According to LDA on PBEsol geometries, Si randomly substituted for Zr in Si2 Zr1 (Cmcm) (5.9 per 100 lattice sites, or 18% of the Zr sites) (remark: many defects may have changed form on relaxing; not fully relaxed) has a density of states at the Fermi level of 0.26 states/(eV atom). At the RPBE on rescaled r²SCAN geometries level, a free-standing 1.78 nm thick (10-10) film of Ti (P63/mmc) (14 atomic layers, both faces Ti-terminated and cut 0.85 Å above the next layer) (remark: functionals differ widely on its moments) shows a density of states at the Fermi level of 1.12 states/(eV atom). At the LDA on PBEsol geometries level, Si randomly substituted for Co in Co2 Si1 (Pnma) (3.1 per 100 lattice sites, or 5% of the Co sites, begun with parallel moments) (remark: any ferromagnetism of this host is weak, and may not be real) shows a density of states at the Fermi level of 0.95 states/(eV atom). At the r²SCAN on PBEsol geometries level, randomly placed Zn atoms on Ru sites in Ru (P63/mmc) (6.2 per 100 lattice sites) shows a density of states at the Fermi level of 0.79 states/(eV atom). At the PBEsol on rescaled r²SCAN geometries level, an unsupported Ø 1.15 nm nanowire with [100] axial orientation, made of Os1 Si1 (Pm-3m) (24 atoms per repeat, as Os12Si12) (remark: run without spin, though it may be magnetic) shows a density of states at the Fermi level of 0.635 states/(eV atom). At the RPBE on rescaled r²SCAN geometries level, an unsupported (110) film with a thickness of 1.44 nm, made of Ru1 Si1 (Pm-3m) (7 atomic layers) shows a density of states at the Fermi level of 0.291 states/(eV atom). At the PBEsol on rescaled r²SCAN geometries level, an unsupported (111) film with a thickness of 0.64 nm, made of N1 Ta1 (Fm-3m) (5 atomic layers, both faces Ta-terminated) shows a density of states at the Fermi level of 0.420 states/(eV atom). At the RPBE on rescaled r²SCAN geometries level, a free-standing 1.05 nm diameter [100] nanowire of Al3Hf (I4/mmm) (D022 structure, 20 atoms per repeat, as Al15Hf5) (remark: partly reconstructed from the ideal cut) shows a density of states at the Fermi level of 0.677 states/(eV atom). At the LDA on PBEsol geometries level, Ta randomly substituted for Al in Al1 Ni1 (Pm-3m) (11.8 per 100 lattice sites, or 24% of the Al sites, begun with parallel moments) shows a density of states at the Fermi level of 0.55 states/(eV atom). According to r²SCAN on PBEsol geometries, Mo72Si18O10 with an amorphous structure (melt-quenched) (remark: a learned potential made the glass) has a density of states at the Fermi level of 0.61 states/(eV atom). According to GGA-PBEsol, an unsupported (0001) film with a thickness of 0.79 nm, made of Co (P63/mmc) (4 atomic layers, with 9.6 N atoms/nm² adsorbed in an ordered layer on the top face) (remark: a lower magnetic state may have been missed) has a density of states at the Fermi level (per atom of the conductor) of 1.06 states/(eV atom). At the RPBE on rescaled r²SCAN geometries level, an unsupported Ø 1.07 nm nanowire with [001] axial orientation, made of Ir1 Si1 (Pnma) (40 atoms per repeat, as Ir20Si20) shows a density of states at the Fermi level of 0.469 states/(eV atom). According to r²SCAN on PBEsol geometries, randomly placed Ge atoms on Al sites in Al (Fm-3m) (12.0 per 100 lattice sites) has a density of states at the Fermi level of 0.38 states/(eV atom). At the LDA on PBEsol geometries level, Ru50Zr50 with an amorphous structure (melt-quenched) (remark: a learned potential made the glass) shows a density of states at the Fermi level of 0.81 states/(eV atom). At the RPBE on rescaled r²SCAN geometries level, an unsupported (110) film with a thickness of 0.83 nm, made of Al2 Pt1 (Fm-3m) (4 atomic layers) shows a density of states at the Fermi level of 0.448 states/(eV atom). According to RPBE on rescaled r²SCAN geometries, an unsupported Ø 0.86 nm nanowire with [0001] axial orientation, made of Al3 Cu2 (P-3m1) (20 atoms per repeat, as Al12Cu8) has a density of states at the Fermi level of 0.222 states/(eV atom).